compound, symmetry, system, theory, remark, ionization potential [eV]
monoclinic C₆H₈MnO₄ (010) surface, C2/c, "outermost layer MnH₂O₂, subsurface 2 H, from the bulk band edges", r²SCAN+rVV10, -, 5.1
monoclinic IrPSb (100) surface, P2₁/c, "outermost layer Sb, subsurface Ir, from the bulk band edges", DFT-HSE06, -, 5.1
hexagonal AgCuGa₂O₄ (101̄0) surface, P6̄m2, "outermost layer CuO₂, subsurface 2 Ga, from the bulk band edges", DFT-r2SCAN, -, 5.1
baddeleyite-type scandium oxyfluoride (111̄) surface, -, "outermost layer F, subsurface O, from the bulk band edges", DFT-HSE06, -, 7.9
KFe3(SeO4)2(OH)6, R-3m, "(01-12) surface, ending in O over 3 O, from the bulk band edges", DFT-HSE06, -, 8.5
orthorhombic BaCoF₅ (110) surface, P2₁2₁2₁, "outermost layer half a layer of F, subsurface F, F, 2 F and BaCoF₂, from the bulk band edges", DFT-HSE06, -, 9.7
monoclinic ClH₂O₂Tm (100) surface, P2₁/m, "outermost layer O, subsurface H, from the bulk band edges", DFT-HSE06, 4f levels left out, 8.0
LaY15O24, C2, "(001) surface, ending in YO3 over LaY, from the bulk band edges", DFT-r2SCAN, -, 4.8
B-type aluminum metaphosphate (011) surface, -, "outermost layer AlO₃, subsurface P, from the bulk band edges", DFT-HSE06, -, 9.5
Ga2AlVO6, C2/c, "(100) surface, ending in Ga over O, from the bulk band edges", r²SCAN+U, -, 6.3
orthorhombic Sc₂Se₄Sr (101) surface, Pnma, "outermost layer Se, subsurface ScSe, from the bulk band edges", r²SCAN+rVV10, -, 5.7
rhombohedral La₃MoO₆ (213̄4) surface, R3̄, "outermost layer LaO, subsurface LaO and O, from the bulk band edges", r²SCAN+U, -, 3.3
double perovskite IrNaNd₂O₆ (001) surface, -, "outermost layer 0.5 O (out of 2 O), subsurface NdO, NdO, 2 O, NaIr, 2 O, NdO, NdO, 2 O and NaIr, from the bulk band edges", DFT-r2SCAN, 4f levels left out, 4.8
cubic CaMo₂O₄ (311) surface, Fd3̄m, "outermost layer O (out of 3 O), subsurface Mo, from the bulk band edges", r²SCAN+U, -, 4.6
tetragonal ordered Hg₀.₅Zn₀.₅Te (001) surface, I4̄2d, "outermost layer Zn (out of HgZn), subsurface 2 Te, from the bulk band edges", DFT-HSE06, -, 5.3
tetragonal GeMnO₆Sn (110) surface, P4₂nm, "outermost layer 2 O, subsurface O, from the bulk band edges", DFT-HSE06, -, 8.1
monoclinic Ag₂Al₂Se₃Te (001) surface, C2, "outermost layer Ag, subsurface Te, from the bulk band edges", r²SCAN+rVV10, -, 5.6
WMoSe4, P-3m1, "(0001) surface, ending in Se over W, Se, Se and Mo, from the bulk band edges", r²SCAN+rVV10, -, 5.1
monoclinic Ge₂O₆Zr (110) surface, C2/c, "outermost layer GeO₂, subsurface O, from the bulk band edges", DFT-HSE06, -, 9.2
orthorhombic NaMgF₃ (sodium magnesium fluoride), Pnma, "(001) surface plane, outermost layer 2 F, subsurface F, from the bulk band edges", DFT-r2SCAN, -, 9.0
scheelite-type LuVO4, I41/a, "(101) surface, ending in Lu over O, from the bulk band edges", DFT-HSE06, -, 7.0
luzonite Ga3AlAs4, P-43m, "(100) surface, ending in half a plane of Ga over 2 As, from the bulk band edges", DFT-HSE06, -, 5.1
tetragonal AlMoO₆Sr₂ (101) surface, I4/mmm, "outermost layer half a layer of Al, subsurface SrO₃, from the bulk band edges", DFT-HSE06, -, 4.6
monoclinic BCuSSe (010) surface, Cc, "outermost layer Se, subsurface Cu, from the bulk band edges", DFT-HSE06, -, 5.5
tetragonal BaFGaO₄Sr₂ (100) surface, I4/mcm, "outermost layer Sr, subsurface 2 O, from the bulk band edges", DFT-HSE06, -, 5.2
orthorhombic CaO₄V₂ (001) surface, C222₁, "outermost layer CaO, subsurface O, from the bulk band edges", r²SCAN+U, -, 2.8
w-boron nitride (112̄0) surface, P6₃mc, "outermost layer BN, subsurface BN, from the bulk band edges", DFT-HSE06, -, 7.3
monoclinic Ag₂Ga₂Se₃Te (110) surface, C2, "outermost layer Se, subsurface Ga, from the bulk band edges", DFT-HSE06, -, 6.0
tetragonal Br₅RbSn₂ (001) surface, I4/mcm, "outermost layer half a layer of Rb, subsurface 2 Br, from the bulk band edges", DFT-HSE06, -, 5.4
orthorhombic LaYO₃ (lanthanum yttrium oxide), Ibca, "(101) surface plane, outermost layer YO₂, subsurface La₂O₂, from the bulk band edges", DFT-r2SCAN, -, 4.6
orthorhombic Cu₂S₂Sr (100) surface, Pnma, "outermost layer Cu, subsurface Cu and S, from the bulk band edges", DFT-r2SCAN, -, 4.8
V2Fe3Ge2, R3m, "(10-11) surface, ending in V over Fe, Ge, Fe, V and Fe, from the bulk band edges", DFT-r2SCAN, -, 3.9